Simulation summary

atomic N adsorbed on the clean TaC(100) surface (coverage 0.78 per nm²) was studied in r²SCAN+rVV10, where its net Bader charge on the adsorbate equals -1.36 e, its work function change on adsorption equals 0.20 eV and its magnitude of the adsorbate's Hirshfeld spin moment equals 0.00 μB.
a free-standing (-111) film of 6 cation layers cut from monoclinic (P21/c) ZrO2 (bare, doped with 1 Nb for Zr and 1 N for O per 44 Å² cell, dopants in the middle layers) was studied in PBEsol on r²SCAN+rVV10 geometries (remark: not checked against measurements), where its solution energy (taking up monoclinic NbON and giving off monoclinic ZrO2) equals 0.556 eV per Nb and its magnitude of the change on doping in the vacuum-level step equals 0.04 eV.
An ordered monolayer of the thiol C11H25NS (R-SH → RS* + ½ H2, R = 11-aminoundecyl) on clean Ir(111) (3.93 molecules per nm², 1 per cell) was studied in BEEF-vdW on rev-vdW-DF2 geometries (remark: not checked against measurements; a thicker slab probably binds a little more strongly), where its reaction energy per molecule (from the uncoated surface and the gas, negative if favourable) equals -2.11 eV.
Within HSE06, an O atom (bonded to 2 Si at 1.74 to 1.75 Å and 1 Al at 2.05 Å; 3.2 Å from the defect's centre; 0.1 Å into the amorphous Al2O3 from the interface) at an O vacancy (charge +2; 2.8 Å into the amorphous Al2O3 from the interface) in a stack of Al2O3 on Si(001) (remark: one small model of the interface; includes a wider rearrangement of the stack) is found to have an intrinsic-atomic-orbital (IAO) charge of O (ground state) of -0.84 e.
One impact of a neutral 25 eV Ar atom on H-passivated Si(111) (one H per top Si) after 5.2 per nm² of H-to-Cl exchange (incident along the normal, aimed at a point 0.1 Å from the highest Si atom, on a line that passes 0.10 Å from H 1.5 Å above the top and 0.10 Å from Si at the top, slab at 0 K, depths below the host's highest atom, negative above it) was studied in r²SCAN molecular dynamics (remark: one trajectory, not a mean), where its distance from the projectile to its nearest atom (at 1.2 fs) equals 2.96 Å, its distance from the projectile to its nearest atom (at 7.1 fs) equals 2.32 Å, its distance from the projectile to its nearest atom (at 13 fs) equals 1.75 Å, its distance from the projectile to its nearest atom (at 19 fs) equals 1.34 Å, its distance from the projectile to its nearest atom (at 22.2 fs) equals 1.26 Å and its distance from the projectile to its nearest atom (at 26.2 fs) equals 1.90 Å.
N_C + H near the 4H-SiC/SiO2 interface (polar faces) (3.9 Å into the 4H-SiC from interface 1, the Si face, (0001), of 4H-SiC against SiO2) was studied in TASK (remark: one site in one model; a metastable level in HSE06; the passivant doesn't stay bonded at the defect; the same calculation in HSE06 missed its lab check), where its transition level above valence band of 4H-SiC (+1/0) equals 0.25 eV.
the transition state of boron in-diffusion at the silicon-terminated NbSi2(10-12) surface (1.0 B atoms/nm², between its most stable site on the surface and that up to 2.15 Å deep) was studied in rev-vdW-DF2 (remark: the highest saddle may be that of a move along the surface), where its largest displacement of a host atom equals 0.79 Å and its strain energy of the host lattice equals 0.52 eV.
Al/V co-substituted ZrO2 (monoclinic, P21/c) with cation fractions of 3.12% and 3.12%, respectively (stress-free, one quasi-random Zr30AlVO64 cell) was studied in r²SCAN+rVV10, where its monoclinic angle equals 98.9 degrees and its volume per cation site equals 34.87 Å³.
a vacuum-separated HfO2 (001) slab containing 2 cation planes and constructed from the non-centrosymmetric orthorhombic structure (space group Pca2_1) (polar axis c, with 2 H2O taken up on each face per 26 Å² cell) was studied in r²SCAN on r²SCAN+rVV10 geometries (remark: not checked against measurements; includes the effect of the field from its faces' net charge; it may have no barrier to the lower form; only metastable), where its excess energy per surface area (mean of both faces, relative to the crystal and free H2O at 0 K) equals -0.083 J/m² and its energy relative to the bulk monoclinic (P21/c) phase and free H2O at 0 K equals -6.4 meV per cation.
Within LAK on r²SCAN geometries, a Zn atom (bonded to 5 O; 3.92 Å from the defect) at an O vacancy holding two H (charge 0; as two H on metals; the missing O was bonded to 2 In and 2 Zn; nearest metals Zn at 1.9 Å, In at 2.2 Å, In at 2.5 Å, Zn at 2.7 Å and Zn at 3.6 Å) in amorphous indium zinc oxide with an atomic In:Zn ratio of 1:5 (remark: such values missed their lab check; a learned potential made the glass) is found to have a quadrupole coupling C_Q of ⁶⁷Zn of 7.5 MHz.
Within r²SCAN, an O atom (bonded to 4 In; 3.50 Å from the defect) at interstitial H (charge +1; as a hydroxyl; nearest metals In at 2.6 Å, In at 2.7 Å, In at 2.7 Å, In at 2.8 Å and In at 2.8 Å) in amorphous In-Zn oxide (In:Zn = 5:1) (remark: not checked against measurements; a learned potential made the glass; without the cell's charged background, about 0.2 eV higher per unit of positive charge; with the core hole its sign may differ) is found to have an initial-state O 1s binding-energy shift (relative to its element's mean in the defect-free film) of -0.02 eV and an initial-state O 1s binding-energy shift (relative to the same atom without the defect) of 0.01 eV.
Within r²SCAN, Si3N4 (space group P31c, trigonal) (α-Si3N4-type structure, in shear on (0001) along [-12-10], other stresses relaxed) (remark: this method missed its lab check; the indices depend on the axes' setting, which may be turned 180° about c from the usual one) is found to have a ratio of the ideal strength to the shear modulus of 0.267.
cyclo[C(CH3)(NCH3)N(CH3)SiH] on NiSi(010), terminated by both Ni and Si, axes b < a < c was studied in rev-vdW-DF2 (remark: this method missed its lab check; some starts fell apart, so it may be short-lived), where its formation energy (against CH4(g), NH3(g), SiH4(g) and H2(g)) equals 2.54 eV.
Within RPBE, the 12.7°/[110] asymmetric tilt boundary joining the (-6 6 7) plane of one grain to the (-7 7 5) plane of the other in CsCl-type NiAl (remark: not checked against measurements) is found to have a grain boundary energy of 0.96 J/m².
Within rev-vdW-DF2, the band of the antisymmetric deformation of CH3 bonded to C (mixed with the scissor of CH2 bonded to C and N; 5 modes per cell) at the reacting site after the step Ge-H* + Hf(NEtMe)4 → Ge-Hf(NEtMe)3* + HNEtMe on H-passivated Ge(100)-2×1 surface made up of H–Ge–Ge–H dimers (1.3 nm² cell) (remark: not checked against measurements; the product may have lower forms) is found to have an infrared intensity (per cell, field normal to the surface) of 11 km/mol.
InClI2 + HI → InI3 + HCl (gas-phase protonolysis) was studied in CCSD(T)//ωB97X-D3(BJ), where its reaction enthalpy at 298 K equals -31.6 kJ/mol.